First-principles data

According to r²SCAN, an O atom (neighbours In at 2.02 Å (which has 5 O), In at 2.09 Å (5 O), In at 2.10 Å (3 O); 2.88 Å from the defect) at an O vacancy (charge 0; the missing O was bonded to 1 In and 2 Zn; nearest metals In at 1.7 Å, Zn at 1.7 Å, Zn at 2.6 Å, In at 3.5 Å and In at 3.6 Å) in In-Zn-O in the amorphous phase (In:Zn at. ratio 5:1) (remark: not checked against measurements; a learned potential made the glass; with the core hole its sign may differ) has an initial-state chemical shift of the O 1s binding energy from its mean in the defect-free film of 0.01 eV and an O 1s binding energy shift without final-state effects, relative to the same atom in the absence of the defect of 0.24 eV.